Calculated properties

Al₂Ir₂FeMnHf₂ (space group P4̄m2), point defect Zn_Mn, 1 of 4 replaced
functional: SevenNet-0 (machine-learned potential)
energy of substitution: 0.18 eV

SnCdCu₂S₂Se₂ (space group C2), point defect Pb_Sn, 1 of 4 replaced
functional: optB88-vdW
remark: doubtful: it includes the strain energy of another functional's geometry
energy of substitution: 0.68 eV

Pt₂Ir₃La (space group P6/mmm), point defect Au_Pt, 1 of 12 replaced
functional: r2SCAN
energy of substitution: 0.61 eV

IrZrP (space group P31m), point defect Ni_Ir, 1 of 9 replaced
functional: r2SCAN
energy of substitution: 0.08 eV

Ta3NbMo4 (space group P4/mmm), V substituting for Nb, 1 in 4
functional: r²SCAN+SOC
remark: doubtful: it includes the strain energy of another functional's geometry
energy of substitution: 0.28 eV

Cu₃Y₃Sb₄ (space group I4̄3d), point defect Bi_Sb, 1 of 16 replaced
functional: TM
remark: doubtful: it includes the strain energy of another functional's geometry
energy of substitution: 0.59 eV

ZnSn₃O₄ (space group Amm2), point defect Ga_Zn (site 1 of 2), 1 of 4 replaced
functional: MACE-MPA-0+D3(BJ) (machine-learned potential)
energy of substitution: -0.40 eV

Sr2CaSnTe4 (space group P2/m), Bi substituting for Sn, 1 in 4
functional: PBEsol
energy of substitution: 1.25 eV

Cs₂Ge₃Te₅ (space group C2/m), point defect Sr_Cs, 1 of 6 replaced
functional: r2SCAN
energy of substitution: -0.87 eV

LiRhGa2 (space group Fm-3m), Fe substituting for Rh, 1 in 8
functional: r²SCAN+rVV10
energy of substitution: 1.73 eV

Ta2VO6 (space group P42/mnm), Bi substituting for Ta, 1 in 8
functional: PBEsol
remark: not the ground state
energy of substitution: 4.37 eV

Cr (space group Pm-3n), Mo substituting for Cr (14-fold site), 1 in 32
functional: PBEsol
energy of substitution: 0.41 eV